Simulation summary

Within HSE06 on r²SCAN geometries, a Ga atom (neighbours O at 1.85, 1.87, 1.92, 2.01 and 2.07 Å; nearest metal Ga at 2.80 Å; 5.24 Å from the defect) at an O vacancy (charge +1; the missing O was bonded to 2 In, 1 Ga and 1 Zn; nearest metals In at 2.0 Å, In at 2.0 Å, Ga at 2.2 Å, Zn at 2.5 Å and Zn at 3.6 Å) in amorphous In-Ga-Zn oxide (In:Ga:Zn = 1:3:2) (remark: not checked against measurements; a learned potential made the glass; this method's Ga and In couplings were 30 to 70% too small in two measured radicals; the isotropic part lacks core polarization; this form is never the stable one in HSE06) is found to have an isotropic component of the ⁶⁹Ga hyperfine coupling tensor of 45.1 MHz, a smallest-magnitude principal value of the ⁶⁹Ga hyperfine tensor of 43.4 MHz, a ⁶⁹Ga hyperfine principal value (intermediate in magnitude) of 43.7 MHz and a principal ⁶⁹Ga HFCC (largest in magnitude) of 48.3 MHz. A Ga atom (neighbours O at 1.84, 1.86 and 1.86 Å; nearest metal Ga at 2.61 Å; 3.25 Å from the defect) with the most spin in its sphere at an O vacancy holding one H (charge 0; as H on metal; the missing O was bonded to 1 Ga and 3 Zn; nearest metals Zn at 1.5 Å, Ga at 2.1 Å, Zn at 2.6 Å, Zn at 3.1 Å and Ga at 3.2 Å) in a-In–Ga–Zn–O with cation ratio In:Ga:Zn = 1:3:6 was studied in LAK on r²SCAN geometries (remark: not checked against measurements; a learned potential made the glass; the isotropic part lacks core polarization; this form is never the stable one in HSE06), where its isotropic component of the ⁶⁹Ga hyperfine coupling tensor equals 1037 MHz, its smallest-magnitude principal value of the ⁶⁹Ga hyperfine tensor equals 965 MHz, its ⁶⁹Ga hyperfine principal value (intermediate in magnitude) equals 971 MHz and its principal ⁶⁹Ga HFCC (largest in magnitude) equals 1175 MHz. Within DFT (r2SCAN), a Ga atom (neighbours O at 1.82, 1.83 and 1.89 Å; nearest metal Ga at 2.66 Å; 4.67 Å from the defect) with the most spin in its sphere at an O vacancy holding one H (charge 0; as H on metal; the missing O was bonded to 2 Ga and 2 Zn; nearest metals Zn at 1.8 Å, Ga at 1.9 Å, Zn at 2.2 Å, Ga at 2.3 Å and Ga at 3.2 Å) in amorphous Ga-Zn mixed oxide with a molar Ga-to-Zn ratio of 5:1 (remark: not checked against measurements; a learned potential made the glass; this method's Ga and In couplings were 30 to 70% too small in two measured radicals; the isotropic part lacks core polarization; this form is never the stable one in HSE06) is found to have an isotropic component of the ⁶⁹Ga hyperfine coupling tensor of 1588 MHz, a smallest-magnitude principal value of the ⁶⁹Ga hyperfine tensor of 1514 MHz, a ⁶⁹Ga hyperfine principal value (intermediate in magnitude) of 1520 MHz and a principal ⁶⁹Ga HFCC (largest in magnitude) of 1730 MHz. A Ga atom (neighbours O at 1.80, 1.82 and 1.83 Å; nearest metal Ga at 3.06 Å; 1.78 Å from the defect) at an O vacancy (charge +1; the missing O was bonded to 3 Ga; nearest metals Ga at 1.8 Å, Ga at 2.0 Å, Ga at 2.1 Å, Zn at 3.3 Å and Zn at 3.6 Å) in amorphous Ga-Zn oxide (Ga:Zn = 1:1) was studied in HSE06 on r²SCAN geometries (remark: not checked against measurements; a learned potential made the glass; this method's Ga and In couplings were 30 to 70% too small in two measured radicals; the isotropic part lacks core polarization; this form is never the stable one in HSE06), where its isotropic component of the ⁶⁹Ga hyperfine coupling tensor equals 218 MHz, its smallest-magnitude principal value of the ⁶⁹Ga hyperfine tensor equals 192 MHz, its ⁶⁹Ga hyperfine principal value (intermediate in magnitude) equals 194 MHz and its principal ⁶⁹Ga HFCC (largest in magnitude) equals 267 MHz. Within DFT (r2SCAN), a Ga atom (neighbours O at 1.83, 1.84, 1.89 and 1.94 Å; nearest metal Ga at 2.95 Å; 4.51 Å from the defect) at an O vacancy (charge +1; the missing O was bonded to 2 In and 1 Zn; nearest metals In at 1.9 Å, In at 2.2 Å, Zn at 2.5 Å, Ga at 3.4 Å and Ga at 3.6 Å) in amorphous InGaZnO4 (remark: not checked against measurements; a learned potential made the glass; this method's Ga and In couplings were 30 to 70% too small in two measured radicals; the isotropic part lacks core polarization; this form is never the stable one in HSE06) is found to have an isotropic component of the ⁶⁹Ga hyperfine coupling tensor of 49.0 MHz, a smallest-magnitude principal value of the ⁶⁹Ga hyperfine tensor of 44.5 MHz, a ⁶⁹Ga hyperfine principal value (intermediate in magnitude) of 44.7 MHz and a principal ⁶⁹Ga HFCC (largest in magnitude) of 57.7 MHz. A Ga atom (neighbours O at 1.88, 1.93, 1.93 and 2.07 Å; nearest metal Zn at 2.81 Å; 1.76 Å from the defect) at an O vacancy (charge +1; the missing O was bonded to 2 Ga and 1 Zn; nearest metals Ga at 1.5 Å, Ga at 1.8 Å, Zn at 2.0 Å, In at 3.2 Å and Zn at 3.2 Å) in amorphous In-Ga-Zn oxide (In:Ga:Zn = 1:1:2) was studied in LAK on r²SCAN geometries (remark: not checked against measurements; a learned potential made the glass; the structure isn't a minimum in HSE06; the isotropic part lacks core polarization; this form is never the stable one in HSE06), where its isotropic component of the ⁶⁹Ga hyperfine coupling tensor equals 345 MHz, its smallest-magnitude principal value of the ⁶⁹Ga hyperfine tensor equals 306 MHz, its ⁶⁹Ga hyperfine principal value (intermediate in magnitude) equals 307 MHz and its principal ⁶⁹Ga HFCC (largest in magnitude) equals 423 MHz. Within LAK on r²SCAN geometries, a Ga atom (neighbours O at 1.78, 1.84, 1.85 and 1.87 Å; nearest metal Zn at 2.70 Å; 2.51 Å from the defect) at interstitial H (charge 0; as H on metal; nearest metals Zn at 1.8 Å, Zn at 2.3 Å, Zn at 2.3 Å, Ga at 2.3 Å and Ga at 2.5 Å) in amorphous In-Ga-Zn oxide (In:Ga:Zn = 4:1:1) (remark: a learned potential made the glass; the structure isn't a minimum in HSE06; the isotropic part lacks core polarization; this form is never the stable one in HSE06) is found to have an isotropic component of the ⁶⁹Ga hyperfine coupling tensor of -45.0 MHz, a smallest-magnitude principal value of the ⁶⁹Ga hyperfine tensor of -43.6 MHz, a ⁶⁹Ga hyperfine principal value (intermediate in magnitude) of -44.0 MHz and a principal ⁶⁹Ga HFCC (largest in magnitude) of -47.4 MHz. Within DFT (r2SCAN), a Ga atom (neighbours O at 1.85, 1.89, 2.06 and 2.08 Å; H at 1.69 Å; nearest metal Zn at 2.88 Å; 1.69 Å from the defect) at an O vacancy holding one H (charge 0; as H on metal; the missing O was bonded to 2 In, 1 Ga and 1 Zn; nearest metals In at 1.7 Å, Zn at 1.9 Å, Ga at 2.5 Å, In at 2.7 Å and Zn at 3.9 Å) in amorphous In-Ga-Zn oxide (In:Ga:Zn = 1:2:1) (remark: not checked against measurements; a learned potential made the glass; this method's Ga and In couplings were 30 to 70% too small in two measured radicals; the isotropic part lacks core polarization; this form is never the stable one in HSE06) is found to have an isotropic component of the ⁶⁹Ga hyperfine coupling tensor of 501 MHz, a smallest-magnitude principal value of the ⁶⁹Ga hyperfine tensor of 478 MHz, a ⁶⁹Ga hyperfine principal value (intermediate in magnitude) of 481 MHz and a principal ⁶⁹Ga HFCC (largest in magnitude) of 542 MHz. A Ga atom (neighbours O at 1.81, 1.83, 1.85 and 1.86 Å; nearest metal Ga at 3.02 Å; 4.39 Å from the defect) at an O vacancy (charge +1; the missing O was bonded to 3 Ga; nearest metals Ga at 1.7 Å, Ga at 2.0 Å, Ga at 2.3 Å, Ga at 3.1 Å and Ga at 3.6 Å) in amorphous Ga2O3 was studied in HSE06 on r²SCAN geometries (remark: not checked against measurements; a learned potential made the glass; this method's Ga and In couplings were 30 to 70% too small in two measured radicals; the isotropic part lacks core polarization; this form is never the stable one in HSE06), where its isotropic component of the ⁶⁹Ga hyperfine coupling tensor equals 55.6 MHz, its smallest-magnitude principal value of the ⁶⁹Ga hyperfine tensor equals 52.4 MHz, its ⁶⁹Ga hyperfine principal value (intermediate in magnitude) equals 53.2 MHz and its principal ⁶⁹Ga HFCC (largest in magnitude) equals 61.1 MHz. Within LAK on r²SCAN geometries, a Ga atom (neighbours O at 1.81, 1.84 and 1.89 Å; nearest metal In at 2.95 Å; 1.78 Å from the defect) with the most spin in its sphere at an O vacancy (charge +1; the missing O was bonded to 3 In and 1 Ga; nearest metals Ga at 1.8 Å, In at 2.3 Å, In at 2.4 Å, In at 3.2 Å and In at 3.7 Å) in amorphous In-Ga oxide (In:Ga = 3:1) (remark: not checked against measurements; a learned potential made the glass; it may ionize in a larger cell; the isotropic part lacks core polarization; this form is never the stable one in HSE06) is found to have an isotropic component of the ⁶⁹Ga hyperfine coupling tensor of 1569 MHz, a smallest-magnitude principal value of the ⁶⁹Ga hyperfine tensor of 1508 MHz, a ⁶⁹Ga hyperfine principal value (intermediate in magnitude) of 1510 MHz and a principal ⁶⁹Ga HFCC (largest in magnitude) of 1688 MHz. Within LAK on r²SCAN geometries, a Ga atom (neighbours O at 1.79, 1.82, 1.86 and 1.88 Å; nearest metal Ga at 3.10 Å; 4.55 Å from the defect) at an O vacancy (charge +1; the missing O was bonded to 2 Ga and 2 Zn; nearest metals Ga at 1.8 Å, Zn at 2.1 Å, Ga at 2.4 Å, Zn at 2.5 Å and Ga at 3.4 Å) in amorphous Ga-Zn mixed oxide with a molar Ga-to-Zn ratio of 2:1 (remark: not checked against measurements; a learned potential made the glass; the isotropic part lacks core polarization; this form is never the stable one in HSE06) is found to have an isotropic component of the ⁶⁹Ga hyperfine coupling tensor of 60.9 MHz, a smallest-magnitude principal value of the ⁶⁹Ga hyperfine tensor of 57.7 MHz, a ⁶⁹Ga hyperfine principal value (intermediate in magnitude) of 58.0 MHz and a principal ⁶⁹Ga HFCC (largest in magnitude) of 67.1 MHz. Within HSE06 on r²SCAN geometries, a Ga atom (neighbours O at 1.80, 1.80, 1.89 and 1.89 Å; nearest metal Ga at 3.06 Å; 4.73 Å from the defect) at an O vacancy (charge +1; the missing O was bonded to 1 In, 1 Ga and 1 Zn; nearest metals In at 2.0 Å, Ga at 2.1 Å, Zn at 2.2 Å, Ga at 3.3 Å and Ga at 3.7 Å) in a-In–Ga–Zn–O with cation ratio In:Ga:Zn = 1:4:1 (remark: not checked against measurements; a learned potential made the glass; this method's Ga and In couplings were 30 to 70% too small in two measured radicals; the isotropic part lacks core polarization; this form is never the stable one in HSE06) is found to have an isotropic component of the ⁶⁹Ga hyperfine coupling tensor of 52.8 MHz, a smallest-magnitude principal value of the ⁶⁹Ga hyperfine tensor of 50.4 MHz, a ⁶⁹Ga hyperfine principal value (intermediate in magnitude) of 50.6 MHz and a principal ⁶⁹Ga HFCC (largest in magnitude) of 57.3 MHz.